{"formula": "wurtzite AlN", "sg": "P63mc", "case": "Mg on Al's site next to interstitial H, net spin 0 μB at charge 0 and 1 μB at charge -1, in a metastable form at charge -1", "xc": "HISS", "remark": "one charge is never the lowest (negative U); one vibration describes it poorly; such barriers missed their lab check, and real ones can be far lower", "classical barrier to electron trapping by the defect in charge state 0, from configuration-coordinate curves [eV]": 0.41, "classical hole trapping barrier from configuration-coordinate potential energy curves, defect charge -1 before capture [eV]": 0.55}
{"formula": "second intermediate in the aqueous cleavage of the Ge-Ge bond of Ge(GeH3)2(OH)-GeH3 (a cluster model of germanium) by NH2O⁻", "case": "3 further explicit waters, etchant at 1 mol/L, associative path; at this point: with the bond broken and a new group on the center", "xc": "B3LYP-D4/C-PCM", "length of the Ge–Ge bond to the leaving group [Å]": 4.251}